{"formula": "AsB3InN3", "sg": "P3m1", "xc": "GFN1-xTB (tight binding)", "remark": "without LO-TO splitting", "highest zone-center phonon frequency [cm-1]": 1451}
{"formula": "Fe3Pt3ScTa", "sg": "P-4m2", "xc": "PET-OMat-S (machine-learned potential)", "volume [Å³/atom]": 14.7}
{"formula": "InSbSeTe2", "case": "2D sheet", "xc": "PBE", "mean in-plane Young's modulus of the sheet [N/m]": 51.19}
{"formula": "Ge2Ga2S5", "sg": "P-3m1", "xc": "rev-vdW-DF2", "volume [Å³/atom]": 19.3}
{"formula": "GeP2Pb", "sg": "P3m1", "xc": "PBE", "computed smallest direct gap [eV]": 0.319}
{"formula": "InN4Sc2Y", "sg": "Pmmm", "xc": "MACE-MPA-0 (machine-learned potential)", "lowest optical phonon at the zone centre (negative if imaginary) [cm⁻¹]": 118.0}
{"formula": "RuS4Ti", "sg": "Cmmm", "xc": "PBE", "density of states within about 0.2 eV of the Fermi level [states/eV per atom]": 0.616}
{"formula": "GaO4SrY", "sg": "I4mm", "xc": "LDA", "hole mass (harmonic mean over directions) [m_e]": 1.504}
{"formula": "HgKNaTe2", "sg": "P-4m2", "xc": "PBE+D3(BJ)", "remark": "doubtful: it includes the strain energy of another functional's geometry", "formation energy [eV/atom]": -0.43}
{"formula": "CuI", "sg": "Fm-3m", "xc": "rSCAN", "computed smallest direct gap [eV]": 1.736, "measured": "CuI (zincblende, F-43m): band gap 3.1 eV"}
{"formula": "HfN2OTi2", "sg": "I4mm", "case": "-3% biaxial strain in the (001) plane", "xc": "PET-OMat-S (machine-learned potential)", "energy relative to the unstrained cell [meV/atom]": 37.48, "mean in-plane stress, positive in tension [GPa]": -20.38}
{"formula": "CoOsSb4", "sg": "P2/m", "case": "+2% biaxial strain in the (001) plane, other dimensions held", "xc": "PBE", "remark": "doubtful", "density of states within about 0.2 eV of the Fermi level [states/eV per atom]": 0.207}
{"formula": "LiO3Cl", "sg": "P21/m", "xc": "HSE06@PBE", "computed smallest direct gap [eV]": 6.801}
{"formula": "GeSiCSn", "sg": "P3m1", "xc": "PBE", "volume [Å³/atom]": 18.4}
{"formula": "ordered Si1.5Ge0.5C", "sg": "P3m1", "case": "at 8 GPa", "xc": "PET-OMAD-S (machine-learned potential)", "volume [Å³/atom]": 12.5}
{"formula": "Cd2MgO6Zn3", "sg": "P3m1", "case": "+2% biaxial strain in the (0001) plane, other dimensions held", "xc": "PBE", "hole mass (harmonic mean over directions) [m_e]": 0.520}
{"formula": "AlGa2In3P6", "sg": "C222", "xc": "PBEsol", "longitudinal speed of sound in a polycrystal [km/s]": 5.488, "transverse speed of sound in a polycrystal [km/s]": 3.049, "elastic Debye temperature [K]": 357.1}
{"formula": "PdPt3Si4", "sg": "Pm", "case": "-2% uniaxial strain along [100]", "xc": "PBE", "lattice constant a [Å]": 5.534, "lattice constant b [Å]": 3.625, "lattice constant c [Å]": 6.053, "density [g/cm³]": 10.99, "mean distance to the nearest neighbour [Å]": 2.433, "shortest distance from Si to its first shell of neighbours [Å]": 2.423}
{"formula": "bismuth arsenide", "sg": "P6_3mc", "xc": "PBEsol", "energy relative to the R3m structure [meV/atom]": 158.9}
{"formula": "CGe2SnZr2", "sg": "I-4m2", "xc": "PBEsol", "computed band gap [eV]": 0.00}
{"formula": "BaSrTi2O6", "sg": "I4mm", "case": "+4.5% uniaxial strain along [100], other dimensions held", "xc": "PBEsol", "energy relative to the unstrained cell [meV/atom]": 22.97, "uniaxial stress, positive in tension [GPa]": 13.14}
{"formula": "TiSi", "sg": "Cmmm", "case": "at 7.5 GPa", "xc": "PBEsol", "density of states within about 0.2 eV of the Fermi level [states/eV per atom]": 0.496}
{"formula": "B2 potassium iodide", "xc": "PBE", "lattice constant a [Å]": 4.327, "density [g/cm³]": 3.402, "mean distance to the nearest neighbour [Å]": 3.748, "measured": "KI (B1, Fm-3m): density 3.13 g/cm³"}
{"formula": "Co3Fe2Ni", "sg": "P3m1", "xc": "MACE-MPA-0 (machine-learned potential)", "shear modulus (Hill average) [GPa]": 54.12, "Young's modulus (Hill average) [GPa]": 145.8, "elastic constant C11 [GPa]": 275.4, "elastic constant C12 [GPa]": 107.0, "elastic constant C13 [GPa]": 83.86, "elastic constant C33 [GPa]": 327.5}